Computed values

* WReC2 (P-6m2): r²SCAN shear modulus 291 GPa, Young's modulus of elasticity 709 GPa
* Ag3InGeO5 (P-1): r²SCAN formation energy per atom -1.1 eV per atom
* VMo2N3 (vanadium molybdenum nitride) (Pmn2_1): r²SCAN shear modulus 249.7 GPa, Young's modulus of elasticity 606 GPa
* Cr2Nb3N6 (chromium niobium nitride) (P6_3/mcm): r²SCAN formation energy per atom -1.0 eV per atom